DFT results

compound & case & method & remark & Bader charge of the reacting Sb atom at the transition state [e] & Bader charge of the reacting N atom at the transition state [e] \\
\hline
alpha-cristobalite SiO$_{2}$ (101) surface, single silanol coverage 4.9 /nm² & reaction O-Sb(NMe2)2* + H2O → O-Sb(NMe2)(OH)* + HNMe2 (co-reactant's ligand exchange; following O-H* + Sb(NMe2)3 → O-Sb(NMe2)2* + HNMe2; the grafted Sb is bonded to one O of the surface), 1.63 nm² cell & r2SCAN+rVV10 & the saddle covers only a later part of the step & 1.84 & -1.18 \\